Calculated properties

Cr3Si-type Nb₃Si, Cd dopant on a Si site (Cd_Si), 1-in-8 replacement
functional: r²SCAN+D3(BJ)-ATM
average DOS within approximately ±0.4 eV of the Fermi level: 1.017 states/eV per atom

Pt₆SnZr (P4/mmm)
functional: N12
average DOS within approximately ±0.4 eV of the Fermi level: 0.329 states/eV per atom

Mg2PtGaO6 (R3)
functional: OFR2
average DOS within approximately ±0.4 eV of the Fermi level: 0.442 states/eV per atom

C₂Ti₃Zn MAX phase, neutral missing C atom (v_C), simulation box of 48 atoms
functional: SOGGA
average DOS within approximately ±0.4 eV of the Fermi level: 0.556 states/eV per atom

YCoSi (P4/nmm), Hf substituting for Y, 1 in 8
functional: SG4
average DOS within approximately ±0.4 eV of the Fermi level: 0.820 states/eV per atom

HfSb₂VZr₅ (Amm2)
functional: DFT (LDA)
average DOS within approximately ±0.4 eV of the Fermi level: 0.855 states/eV per atom

Co₁₃Ga₃ (Amm2), Al dopant on a Ga site (Al_Ga) (next to 11 Co and 1 Ga), 1-in-6 replacement
functional: DFT (PBEsol)
average DOS within approximately ±0.4 eV of the Fermi level: 1.165 states/eV per atom
spin polarisation in the vicinity of the Fermi level: -53.24 %
total magnetic moment per cell: 34.58 μB
highest spin magnetic moment among all atomic sites: 1.679 μB

FeNb (Pm3̄m)
functional: SCAN
average DOS within approximately ±0.4 eV of the Fermi level: 0.818 states/eV per atom
spin polarisation in the vicinity of the Fermi level: 39.30 %
highest spin magnetic moment among all atomic sites: 1.865 μB

Pd14ZnAs (Amm2), Cu substituting for Pd (site 1 of 7), 1 in 28
functional: hybrid DFT (HSE06)
average DOS within approximately ±0.4 eV of the Fermi level: 0.667 states/eV per atom

B₂Ta (P3̄m1)
functional: SCAN+rVV10
average DOS within approximately ±0.4 eV of the Fermi level: 0.323 states/eV per atom

Chevrel-phase KMo₆S₈, P dopant on a S site (P_S) (3-fold site), 1-in-16 replacement
functional: SOGGA
average DOS within approximately ±0.4 eV of the Fermi level: 0.567 states/eV per atom

MgCu2O3 (Pmmn), P substituting for Mg, 12.5% P
functional: hybrid DFT (HSE06)
average DOS within approximately ±0.4 eV of the Fermi level: 0.306 states/eV per atom